DFT results

ZrWS4 (P-6m2), biaxial ε∥ = -1%, (0001) plane / PBE+D3(BJ) / energy relative to the unstrained cell: 3.382 meV/atom / mean in-plane stress, positive in tension: -2.553 GPa
HfWTi2Si4 (Pm), +1% uniaxial strain along [010] / DFT-PBEsol / volume: 14.9 Å³ per atom
wurtzite SiC, biaxial ε∥ = +2%, (0001) plane / DFT-PBE / static dielectric constant: 10.8; vs measured: unstrained SiC (6H, P63mc): static permittivity 9.7 (298 K)
MnCoSb4 (P2/m), +2% [100] uniaxial strain / DFT-PBEsol / density of states within about 0.2 eV of the Fermi level: 0.510 states/eV per atom / spin polarisation near the Fermi level: -33.61 % / largest spin moment on one atom: 2.028 μB / energy relative to the unstrained cell: 2.947 meV/atom / uniaxial stress, positive in tension: 2.405 GPa
TiSi2 (Immm) / DFT-r2SCAN / density of states within about 0.2 eV of the Fermi level: 0.412 states/eV per atom / mean Fermi velocity: 6.540 10⁵ m/s
CdZnSe2 (P3m1) / Stillinger-Weber (force field) / volume: 25.1 Å³ per atom
AgCuBr2 (P3m1), biaxial ε∥ = +1.5%, (0001) plane / DFT-PBE / strain normal to the (0001) plane: -1.410 %
Li2ZrWO6 (R3), ε_biax = -1.5% in the (0001) plane, all other strains zero / HSE06@PBE / theoretical smallest direct gap: 5.174 eV